Simulation summary

Compound  System  Functional  Result
the reactant complex of the gas-phase oxidative addition Ru(PhEt) + H2O → RuH(PhEt)(OH)  triplet; PhEt: ethylbenzene  ωB97X-D3(BJ)  Σq_Hirshfeld (atoms of reactant 1) -0.14 e; net unpaired spin population on the atoms from the first reactant 1.95
product complex of the gas-phase abstraction Ni(tmeda)Cl2 + SiH3 → Ni(tmeda)Cl + SiH3Cl  doublet; tmeda: tetramethylethylenediamine  ωB97X-V  Σq_Hirshfeld (atoms of reactant 1) -0.10 e; net unpaired spin population on the atoms from the first reactant 0.97
post-reactive complex in the gas-phase reaction of RhCl3 with HI to give RhCl2I and HCl  total electron spin 0  ωB97X-D3(BJ)  Σq_Hirshfeld (atoms of reactant 1) -0.06 e
pre-reactive complex for the oxidative addition reaction Ru(C6H6) + SiH2Cl2 → Ru(SiH2Cl)(C6H6)Cl in the gas phase  triplet state  ωB97X-V  Σq_Hirshfeld (atoms of reactant 1) 0.01 e; net unpaired spin population on the atoms from the first reactant 2.00